Calculations on Co on W's site beside an adatom of H in free-standing monolayer 2H-WS2 with r2SCAN+rVV10 (remark: such values missed their lab check) yield a donor level (+1/0) above Ev of 0.33 eV, a donor level (+1/0) below Ec of 1.64 eV, a (+1/0) transition level referenced to vacuum of -5.62 eV, an acceptor level (0/-1) above Ev of 1.39 eV, an acceptor level (0/-1) below Ec of 0.58 eV and a (0/-1) transition level referenced to vacuum of -4.56 eV.